Computed values

| formula | space group | case | theory | remark | result |
|---|---|---|---|---|---|
| ZrTiN2O | No. 8 | at 20 GPa | DFT (PBEsol) | - | longest center-to-vertex distance in the N coordination polyhedron 2.235 Å; dilatation ΔV/V -7.012 % |
| HfZr2Ti3N6 | C2/m | -0.5% biaxial strain in the (001) plane | r2SCAN meta-GGA | - | longest center-to-vertex distance in the N coordination polyhedron 2.238 Å; strain along the (001) plane normal 0.310 % |
| YSc3AlN5 | No. 8 | +1% biaxial strain in the (010) plane, other dimensions held | DFT (PBEsol) | doubtful | longest center-to-vertex distance in the N coordination polyhedron 2.473 Å |
| Cr2WMoN4 | Pmm2 | -1.5% biaxial strain in the (001) plane | DFT (PBEsol) | - | longest center-to-vertex distance in the N coordination polyhedron 2.101 Å; strain along the (001) plane normal 0.838 % |
| MgGa2GeN4 | No. 25 | +2% biaxial strain in the (001) plane | DFT (PBEsol) | - | longest center-to-vertex distance in the N coordination polyhedron 2.112 Å; strain along the (001) plane normal -2.417 % |
| B4N3P | Pmm2 | +2.4% uniaxial strain along [010] | DFT (PBEsol) | - | longest center-to-vertex distance in the N coordination polyhedron 1.682 Å; average transverse strain -0.393 % |
| HfZrCN | P2/m | -0.5% uniaxial strain along [001] | DFT (PBEsol) | - | longest center-to-vertex distance in the N coordination polyhedron 2.302 Å; average transverse strain 0.113 % |
| CrW3C2N2 | No. 42 | +2.4% biaxial strain in the (001) plane | DFT (PBEsol) | - | longest center-to-vertex distance in the N coordination polyhedron 2.203 Å; strain along the (001) plane normal -1.259 % |